DFT results

Zr4MoGe3(001) (#140) by DFT (LDA) -> work function 4.1 eV
Sm3Y2Pt2Pb (#111) by DFT (r2SCAN) -> formation energy -0.9 eV/atom
InNbO3 (R-3) by r2SCAN+rVV10 -> density 5.05 g/cm³, energy above competing phases 87 meV/atom, cohesive energy 5.90 eV/atom
Rb2BrClF8 (#71) by hybrid DFT (HSE06) -> calculated least direct gap 5.08 eV, calculated band gap with spin-orbit coupling 5.08 eV
PtTh2N2 (#164) by r2SCAN+D4 -> formation energy -1.7 eV/atom
Sr3BiCuTi3O12 (#9) by DFT (r2SCAN) -> largest atomic moment 0.91 μB, magnetisation 0.00 T, lead of parallel spins over the best other order -153 meV per magnetic atom
K2ZrO2(O2) (#2) by an optimally tuned hybrid with spin-orbit coupling -> calculated band gap 7.3 eV
Hf3SiO8 (#215) by hybrid DFT (HSE06) -> calculated least direct gap 6.10 eV